Relaxed structures from a DFT study of an O vacancy in amorphous In-Ga-Zn oxide (In:Ga:Zn = 2:1:3)

They can include metastable forms and reference structures, such as a clean host or a free molecule. Learned potentials proposed many of the starting structures, and made any amorphous part.

A periodic cell (Ga12In24O89Zn36, charge +2), relaxed in r2SCAN:
161
Lattice="12.7144 0 0 0 12.7144 0 0 0 12.7144" pbc="T T T"
O 1.813 3.196 0.092
Zn 10.224 10.963 0.053
O 12.187 11.263 0.193
O 11.861 1.512 0.572
Zn 12.66 9.278 0.572
O 9.152 12.678 0.628
Zn 7.753 9.139 0.668
Zn 5.336 11.131 0.818
O 5.928 0.228 0.98
Zn 9.937 1.805 0.982
O 1.81 9.37 1.023
Zn 0.179 3.069 1.216
Zn 4.638 7.344 1.165
Zn 10.136 7.396 1.156
O 9.665 9.407 1.223
Ga 0.087 12.695 1.193
O 1.858 0.529 1.297
In 3.508 3.922 1.321
O 11.644 4.641 1.289
O 6.552 7.775 1.417
In 7.11 5.738 1.457
O 12.067 7.627 1.549
Ga 0.372 5.961 1.558
O 7.098 10.609 1.839
O 5.059 5.402 1.903
O 2.259 5.516 1.852
O 8.997 6.004 2.16
In 7.613 12.695 2.191
O 4.338 10.603 2.487
O 9.648 2.296 2.872
In 2.589 9.342 2.907
O 12.184 12.43 2.897
Zn 2.082 1.548 2.974
O 0.774 3.021 3.053
In 10.358 4.453 3.092
O 4.324 7.923 3.061
O 3.554 2.858 3.172
In 6.08 9.209 3.17
O 6.744 1.524 3.327
In 9.373 10.051 3.271
Zn 10.668 0.782 3.483
O 0.194 5.835 3.483
Ga 4.821 6.184 3.617
Zn 12.083 7.809 3.611
O 9.123 12.119 3.62
In 1.938 4.723 3.85
O 7.983 8.626 3.765
O 1.215 8.364 4.047
O 10.554 6.397 4.249
Zn 4.974 2.136 4.309
Ga 7.873 2.603 4.258
O 6.472 6.06 4.348
In 8.49 6.688 4.386
O 10.952 9.287 4.374
O 2.223 10.925 4.383
In 4.173 11.635 4.353
O 8.601 4.305 4.454
In 0.373 11.957 4.717
O 3.587 5.603 4.788
O 1.395 1.147 4.92
Zn 0.038 2.604 4.872
O 5.781 10.431 4.861
O 11.189 3.663 4.95
O 11.302 0.398 5.37
O 4.159 0.626 5.509
O 6.242 3.011 5.497
In 12.025 5.628 5.565
O 8.618 1.779 5.8
O 1.034 4.297 5.759
In 9.286 12.511 5.859
Zn 6.341 4.874 6.011
In 1.464 9.001 5.982
O 8.717 10.545 6.002
Zn 3.829 6.884 6.232
O 0.074 10.624 6.247
In 10.177 8.962 6.285
Ga 6.896 10.585 6.335
In 9.559 3.769 6.406
O 8.784 7.452 6.357
O 3.554 8.796 6.397
O 0.054 7.346 6.489
Ga 2.262 1.436 6.567
O 6.468 12.323 6.814
Zn 6.759 1.643 6.859
O 3.166 2.989 7.129
O 5.483 6.283 7.137
Zn 11.678 0.986 7.201
Ga 2.028 4.382 7.306
O 7.931 4.889 7.284
O 10.959 5.104 7.376
Ga 4.577 12.59 7.438
O 6.415 9.216 7.484
O 0.611 1.773 7.615
O 2.744 6.067 7.688
O 2.71 0.128 7.768
In 7.279 7.266 7.801
Ga 4.59 9.353 7.847
O 10.604 2.576 7.933
O 9.987 12.677 7.893
Ga 12.554 10.357 8.042
O 1.191 9.112 8.175
O 10.871 9.544 8.157
O 5.246 1.356 8.331
In 0.672 6.889 8.43
O 4.531 11.065 8.549
O 7.79 2.1 8.613
Zn 11.916 3.76 8.659
O 0.882 4.667 8.782
Zn 9.969 5.918 8.776
Ga 9.467 1.496 8.866
Zn 4.042 2.725 8.941
Zn 7.299 4.03 8.887
In 4.419 6.091 9.079
Zn 1.441 0.868 9.181
O 8.909 7.515 9.249
O 4.136 8.351 9.333
O 12.387 11.644 9.292
O 5.419 4.102 9.424
Zn 6.532 0.855 9.608
Zn 10.436 11.707 9.553
O 11.592 6.797 9.653
Zn 2.333 9.08 9.744
O 6.265 6.893 9.779
O 2.494 2.429 10.086
O 8.808 4.738 10.134
In 10.513 8.641 10.075
O 1.629 7.351 10.242
O 7.439 12.097 10.327
Zn 4.122 11.466 10.427
O 10.113 0.908 10.51
Zn 7.697 10.34 10.688
O 12.027 3.564 10.781
In 1.475 4.146 10.845
O 3.42 5.198 10.871
O 9.705 10.476 10.873
O 2.299 10.632 10.871
O 0.75 0.564 11.035
In 7.969 6.624 10.979
Zn 5.386 8.463 10.96
Zn 0.433 11.221 11.08
Zn 11.81 1.619 11.266
Zn 12.659 7.25 11.284
O 4.229 0.458 11.381
O 7.021 1.852 11.391
Zn 5.153 4.36 11.361
O 12.135 9.084 11.385
O 7.357 8.709 11.528
Zn 8.467 0.431 11.597
Zn 7.931 3.553 11.557
Zn 2.529 6.648 11.839
O 4.922 10.305 11.852
In 2.447 1.322 12.027
In 10.723 4.751 11.985
O 9.857 6.68 12.063
O 6.841 5.147 12.186
O 3.94 7.822 12.249
O 0.726 5.85 12.331
Ga 5.524 1.359 12.37
Zn 3.104 9.696 12.418
O 4.699 2.975 12.66
O 9.415 3.325 12.696

A periodic cell (Ga12In24O89Zn36, charge +2), relaxed in HSE06:
161
Lattice="12.7144 0 0 0 12.7144 0 0 0 12.7144" pbc="T T T"
Zn 10.256 10.924 0.002
O 1.816 3.209 0.052
O 12.212 11.272 0.151
O 11.916 1.498 0.532
Zn 12.666 9.267 0.573
O 9.18 12.673 0.618
Zn 7.715 9.163 0.659
Zn 5.334 11.173 0.891
O 5.971 0.25 0.996
Zn 9.996 1.796 0.959
Zn 10.131 7.382 1.139
O 1.788 9.382 1.097
Zn 0.196 3.062 1.216
Zn 4.618 7.366 1.201
O 9.644 9.398 1.191
Ga 0.11 12.679 1.186
O 1.866 0.551 1.272
In 3.488 3.986 1.265
O 11.644 4.633 1.336
O 6.536 7.804 1.438
In 7.097 5.777 1.465
Ga 0.35 5.974 1.581
O 12.043 7.625 1.575
O 2.24 5.554 1.819
O 5.056 5.44 1.903
O 7.132 10.63 1.885
In 7.662 0.012 2.181
O 8.976 5.999 2.18
O 4.342 10.62 2.521
O 9.77 2.288 2.826
O 12.211 12.362 2.876
Zn 2.109 1.58 2.964
O 0.788 3.049 3.041
In 2.594 9.37 2.959
O 3.533 2.971 3.098
In 10.353 4.419 3.115
O 4.328 7.949 3.096
In 6.075 9.233 3.185
In 9.341 10.048 3.203
O 6.787 1.576 3.271
Zn 10.719 0.753 3.457
O 0.222 5.863 3.505
Ga 4.835 6.204 3.624
Zn 12.066 7.828 3.634
O 9.14 12.104 3.613
In 1.958 4.736 3.823
O 7.971 8.645 3.794
O 1.169 8.447 4.066
Zn 4.979 2.219 4.182
Ga 7.809 2.613 4.332
O 6.494 6.039 4.325
O 10.549 6.368 4.274
In 8.497 6.698 4.373
O 10.86 9.286 4.386
O 2.266 10.935 4.413
In 4.184 11.691 4.365
O 8.617 4.264 4.455
In 0.408 11.938 4.701
O 1.381 1.124 4.843
O 3.584 5.633 4.771
Zn 0.083 2.618 4.876
O 5.736 10.427 4.867
O 11.208 3.658 4.965
O 4.051 0.808 5.211
O 11.326 0.376 5.347
O 6.222 3.008 5.493
In 12.052 5.61 5.556
O 1.066 4.28 5.731
O 8.576 1.735 5.818
In 9.343 12.518 5.823
Zn 6.374 4.888 6.005
In 1.469 8.974 6.013
O 8.626 10.625 6.08
O 0.122 10.625 6.241
Zn 3.814 6.845 6.27
In 10.024 9.016 6.258
Ga 6.811 10.596 6.346
Ga 2.438 1.38 6.392
In 9.582 3.758 6.392
O 8.704 7.468 6.354
O 0.209 7.24 6.483
O 3.532 8.762 6.477
O 6.237 12.3 6.798
Zn 6.682 1.614 6.868
O 3.2 2.959 7.104
O 5.501 6.284 7.149
Zn 11.732 0.997 7.171
O 7.956 4.854 7.246
Ga 2.026 4.319 7.292
O 10.943 5.119 7.362
O 0.717 1.704 7.478
O 6.368 9.242 7.526
O 2.789 0.074 7.647
O 2.779 5.981 7.724
Ga 4.595 12.484 7.717
In 7.24 7.303 7.825
O 10.643 2.573 7.91
Ga 4.552 9.309 7.929
O 10.017 12.686 7.858
Ga 12.528 10.329 8.011
O 10.85 9.512 8.082
O 1.156 9.086 8.198
O 5.248 1.331 8.43
In 0.692 6.848 8.438
O 7.8 2.09 8.589
Zn 11.851 3.84 8.695
Zn 9.925 5.943 8.743
Ga 9.484 1.497 8.817
O 0.881 4.628 8.764
O 4.507 10.973 8.76
Zn 4.065 2.763 8.911
Zn 7.311 4.036 8.86
Zn 1.512 0.961 9.081
In 4.428 6.072 9.094
O 8.889 7.549 9.247
O 12.352 11.563 9.301
O 5.434 4.112 9.428
O 4.101 8.29 9.391
Zn 10.428 11.732 9.539
O 11.573 6.802 9.599
Zn 6.584 0.936 9.693
O 6.265 6.888 9.787
Zn 2.291 9.054 9.773
In 10.526 8.658 10.011
O 2.527 2.441 10.063
O 8.757 4.761 10.088
O 1.582 7.322 10.261
O 7.419 12.107 10.367
O 10.114 0.914 10.469
Zn 4.106 11.434 10.614
Zn 7.706 10.337 10.665
O 12.036 3.581 10.771
In 1.484 4.136 10.815
O 9.697 10.469 10.825
O 0.78 0.598 10.932
O 3.417 5.188 10.886
O 2.28 10.579 10.937
In 7.98 6.627 10.972
Zn 5.36 8.434 11.015
Zn 0.463 11.284 11.057
Zn 11.819 1.622 11.232
Zn 12.592 7.207 11.268
O 7.032 1.887 11.441
Zn 5.181 4.377 11.365
O 12.034 9.013 11.441
O 4.219 0.473 11.461
O 7.336 8.71 11.523
Zn 8.488 0.445 11.599
Zn 7.971 3.593 11.567
Zn 2.487 6.617 11.847
In 2.423 1.335 12.01
In 10.793 4.744 12.043
O 4.907 10.263 11.98
O 9.848 6.611 12.074
O 6.868 5.173 12.204
O 0.658 5.823 12.336
O 3.897 7.788 12.282
Ga 5.526 1.395 12.416
Zn 3.079 9.65 12.487
O 9.494 3.277 12.612
O 4.724 3.018 12.679

A periodic cell (Ga12In24O89Zn36, charge +2), relaxed in r2SCAN:
161
Lattice="12.7144 0 0 0 12.7144 0 0 0 12.7144" pbc="T T T"
Zn 10.21 10.948 0.049
O 1.8 3.182 0.088
O 12.174 11.249 0.189
O 11.848 1.498 0.569
Zn 12.647 9.264 0.569
O 9.139 12.664 0.624
Zn 7.74 9.125 0.665
Zn 5.322 11.117 0.815
O 5.915 0.214 0.977
Zn 9.924 1.791 0.978
O 1.797 9.356 1.02
Zn 0.166 3.055 1.213
Zn 4.624 7.33 1.162
Zn 10.122 7.382 1.153
O 9.651 9.393 1.22
Ga 0.073 12.681 1.189
O 1.845 0.515 1.294
In 3.495 3.908 1.318
O 11.63 4.627 1.286
O 6.539 7.761 1.413
In 7.096 5.724 1.454
O 12.053 7.613 1.545
Ga 0.359 5.947 1.554
O 2.246 5.502 1.849
O 7.085 10.595 1.836
O 5.045 5.388 1.9
O 8.983 5.99 2.156
In 7.6 12.681 2.187
O 4.325 10.589 2.484
O 9.634 2.282 2.868
In 2.576 9.328 2.904
O 12.171 12.416 2.894
Zn 2.068 1.534 2.971
O 0.761 3.007 3.05
In 10.345 4.439 3.089
O 4.31 7.909 3.058
O 3.54 2.844 3.168
In 6.066 9.195 3.167
O 6.731 1.51 3.324
In 9.359 10.037 3.268
Zn 10.655 0.768 3.48
O 0.18 5.821 3.479
Ga 4.808 6.17 3.614
Zn 12.07 7.795 3.607
O 9.11 12.105 3.617
In 1.925 4.709 3.846
O 7.97 8.612 3.761
O 1.202 8.35 4.043
O 10.54 6.383 4.245
Zn 4.961 2.122 4.305
Ga 7.859 2.589 4.255
O 6.459 6.045 4.344
In 4.16 11.621 4.349
In 8.477 6.674 4.382
O 10.939 9.272 4.37
O 2.209 10.911 4.38
O 8.587 4.291 4.451
In 0.36 11.943 4.713
O 3.574 5.589 4.785
O 1.382 1.133 4.917
Zn 0.025 2.59 4.869
O 11.175 3.649 4.947
O 5.768 10.417 4.858
O 11.288 0.383 5.367
O 4.145 0.612 5.506
O 6.229 2.997 5.493
In 12.012 5.614 5.561
O 8.605 1.765 5.796
O 1.02 4.283 5.756
In 9.273 12.497 5.855
Zn 6.328 4.86 6.008
In 1.451 8.987 5.978
O 8.704 10.531 5.999
Zn 3.815 6.87 6.229
O 0.061 10.61 6.244
In 10.164 8.948 6.281
Ga 6.883 10.571 6.331
In 9.545 3.755 6.403
O 8.77 7.438 6.353
O 3.541 8.782 6.394
O 0.041 7.332 6.486
Ga 2.249 1.422 6.563
O 6.455 12.309 6.811
Zn 6.746 1.629 6.855
O 3.152 2.974 7.125
O 5.469 6.269 7.133
Zn 11.665 0.972 7.197
Ga 2.014 4.368 7.303
O 7.918 4.875 7.281
O 10.946 5.09 7.372
Ga 4.564 12.576 7.435
O 6.401 9.201 7.481
O 0.598 1.759 7.611
O 2.73 6.053 7.684
O 2.697 0.113 7.764
In 7.266 7.252 7.797
Ga 4.576 9.339 7.844
O 10.591 2.562 7.93
O 9.973 12.663 7.89
Ga 12.541 10.343 8.038
O 1.177 9.098 8.171
O 10.858 9.53 8.154
O 5.232 1.341 8.327
In 0.659 6.875 8.427
O 4.518 11.051 8.546
O 7.776 2.086 8.609
Zn 11.903 3.746 8.656
O 0.869 4.653 8.778
Zn 9.956 5.904 8.772
Ga 9.454 1.482 8.863
Zn 4.028 2.711 8.938
Zn 7.286 4.016 8.884
In 4.405 6.077 9.076
Zn 1.427 0.854 9.177
O 8.895 7.501 9.246
O 4.122 8.336 9.329
O 12.373 11.63 9.288
O 5.405 4.088 9.421
Zn 10.422 11.693 9.55
Zn 6.519 0.841 9.605
O 11.578 6.782 9.649
Zn 2.32 9.066 9.741
O 6.252 6.879 9.775
O 2.48 2.414 10.082
O 8.795 4.724 10.13
In 10.5 8.627 10.071
O 1.616 7.337 10.238
O 7.426 12.083 10.324
Zn 4.109 11.452 10.423
O 10.1 0.894 10.506
Zn 7.684 10.326 10.684
O 12.013 3.55 10.777
In 1.462 4.131 10.842
O 3.406 5.184 10.868
O 9.692 10.462 10.869
O 2.285 10.618 10.868
O 0.736 0.55 11.032
In 7.955 6.61 10.976
Zn 5.373 8.449 10.956
Zn 0.419 11.207 11.076
Zn 11.797 1.605 11.263
Zn 12.646 7.236 11.28
O 4.215 0.444 11.378
O 7.008 1.837 11.388
Zn 5.139 4.346 11.358
O 12.122 9.07 11.382
O 7.343 8.695 11.524
Zn 8.454 0.417 11.594
Zn 7.918 3.539 11.554
Zn 2.515 6.634 11.836
O 4.909 10.291 11.849
In 2.433 1.308 12.024
In 10.709 4.737 11.981
O 9.844 6.666 12.06
O 6.828 5.133 12.182
O 3.927 7.808 12.246
O 0.713 5.836 12.327
Ga 5.51 1.345 12.367
Zn 3.091 9.682 12.415
O 4.686 2.962 12.657
O 9.401 3.311 12.693

A periodic cell (Ga12In24O89Zn36, charge +2), relaxed in HSE06:
161
Lattice="12.7144 0 0 0 12.7144 0 0 0 12.7144" pbc="T T T"
O 1.802 3.195 0.049
O 12.198 11.258 0.147
O 11.902 1.483 0.528
Zn 12.653 9.253 0.569
O 9.166 12.659 0.615
Zn 7.701 9.149 0.656
Zn 5.321 11.159 0.888
O 5.957 0.236 0.993
Zn 9.982 1.782 0.956
Zn 10.118 7.368 1.135
O 1.775 9.368 1.094
Zn 0.183 3.048 1.212
Zn 4.604 7.351 1.197
O 9.631 9.384 1.187
Ga 0.097 12.665 1.182
O 1.853 0.537 1.268
In 3.474 3.971 1.262
O 11.631 4.619 1.332
O 6.523 7.79 1.435
In 7.084 5.763 1.462
Ga 0.337 5.96 1.578
O 12.03 7.611 1.572
O 2.226 5.54 1.815
O 5.043 5.426 1.899
O 7.119 10.616 1.882
O 8.962 5.985 2.176
In 7.648 12.712 2.177
O 4.328 10.606 2.518
O 9.756 2.273 2.823
O 12.197 12.348 2.872
Zn 2.095 1.565 2.961
O 0.775 3.035 3.038
In 2.58 9.356 2.956
O 3.519 2.957 3.094
In 10.34 4.404 3.112
O 4.315 7.935 3.093
In 6.062 9.219 3.181
In 9.328 10.034 3.199
O 6.773 1.562 3.268
Zn 10.705 0.739 3.453
O 0.209 5.849 3.501
Ga 4.822 6.19 3.62
Zn 12.053 7.814 3.63
O 9.126 12.09 3.61
In 1.944 4.722 3.819
O 7.957 8.63 3.79
O 1.155 8.434 4.062
Zn 4.966 2.205 4.178
Ga 7.795 2.599 4.329
O 6.481 6.025 4.321
O 10.535 6.354 4.27
In 8.483 6.684 4.37
O 10.846 9.272 4.383
O 2.252 10.921 4.409
In 4.17 11.677 4.362
O 8.603 4.249 4.452
In 0.394 11.923 4.697
O 1.368 1.11 4.84
O 3.571 5.619 4.767
Zn 0.07 2.603 4.872
O 5.722 10.413 4.864
O 11.195 3.644 4.962
O 4.038 0.794 5.208
O 11.312 0.362 5.344
O 6.209 2.994 5.49
In 12.039 5.596 5.553
O 1.053 4.265 5.728
O 8.563 1.721 5.815
In 9.33 12.503 5.819
Zn 6.36 4.874 6.001
In 1.455 8.96 6.01
O 8.612 10.611 6.077
O 0.108 10.611 6.238
Zn 3.8 6.831 6.267
In 10.01 9.002 6.255
Ga 6.797 10.582 6.343
Ga 2.425 1.365 6.388
In 9.569 3.744 6.388
O 8.691 7.454 6.351
O 0.196 7.226 6.479
O 3.519 8.748 6.473
O 6.223 12.286 6.794
Zn 6.668 1.6 6.864
O 3.187 2.945 7.101
O 5.488 6.27 7.146
Zn 11.719 0.982 7.167
O 7.943 4.84 7.243
Ga 2.012 4.304 7.289
O 10.93 5.105 7.359
O 0.704 1.69 7.475
O 6.354 9.227 7.522
O 2.775 0.059 7.643
O 2.766 5.967 7.721
Ga 4.582 12.47 7.714
In 7.227 7.289 7.821
O 10.629 2.559 7.907
Ga 4.539 9.295 7.925
O 10.003 12.672 7.855
Ga 12.515 10.315 8.007
O 10.837 9.498 8.078
O 1.142 9.072 8.194
O 5.235 1.317 8.427
In 0.679 6.834 8.435
O 7.787 2.076 8.586
Zn 11.837 3.826 8.692
Zn 9.912 5.929 8.739
Ga 9.471 1.483 8.813
O 0.868 4.613 8.761
O 4.494 10.958 8.756
Zn 4.051 2.749 8.907
Zn 7.298 4.022 8.857
Zn 1.498 0.947 9.078
In 4.415 6.058 9.091
O 8.875 7.535 9.243
O 12.339 11.549 9.297
O 5.42 4.098 9.424
O 4.088 8.276 9.387
Zn 10.414 11.717 9.535
O 11.56 6.788 9.595
Zn 6.57 0.922 9.689
O 6.252 6.874 9.784
Zn 2.278 9.04 9.769
In 10.513 8.643 10.007
O 2.513 2.426 10.06
O 8.744 4.747 10.085
O 1.568 7.308 10.258
O 7.406 12.093 10.364
O 10.101 0.9 10.466
Zn 4.093 11.42 10.611
Zn 7.693 10.323 10.662
O 12.022 3.567 10.767
In 1.47 4.122 10.812
O 9.684 10.454 10.821
O 0.767 0.584 10.929
O 3.404 5.173 10.883
O 2.267 10.565 10.933
In 7.967 6.613 10.968
Zn 5.346 8.419 11.012
Zn 0.449 11.27 11.054
Zn 11.806 1.608 11.229
Zn 12.579 7.193 11.264
O 7.018 1.873 11.437
Zn 5.168 4.363 11.361
O 12.021 8.999 11.437
O 4.206 0.459 11.458
O 7.323 8.696 11.519
Zn 8.474 0.43 11.595
Zn 7.958 3.579 11.563
Zn 2.473 6.603 11.843
In 2.41 1.321 12.007
In 10.78 4.73 12.04
O 4.893 10.249 11.977
O 9.835 6.597 12.071
O 6.854 5.159 12.201
O 0.644 5.809 12.332
O 3.884 7.774 12.278
Ga 5.513 1.381 12.413
Zn 3.066 9.636 12.483
O 9.48 3.263 12.608
O 4.711 3.004 12.676
Zn 10.242 10.91 12.713
